optB88-vdW gives NbMoN (space group P31m) an E_f of -0.73 eV/atom. SevenNet-0 (machine-learned potential) predicts that SrYCd4 (space group I-4m2) has an E_f of -0.23 eV/atom. WC gives Mn2GaB6 (space group R-3m) an E_f of 0.06 eV/atom. LDA predicts that MgSnF6 (space group P312) has an E_f of -2.98 eV/atom. r²SCAN+D4 predicts that BiP3O4F4 (space group P1) has an E_f of -2.02 eV/atom. r²SCAN gives Hf2TaSe2Te4 (space group P3m1) (remark: doubtful: it includes the strain energy of another functional's geometry) an E_f of -0.96 eV/atom. PBEsol predicts that Ba2TlVO6 (space group Fm-3m) has an E_f of -2.29 eV/atom. PBEsol predicts that Nb2CN (space group Cmc21) has an E_f of -0.80 eV/atom.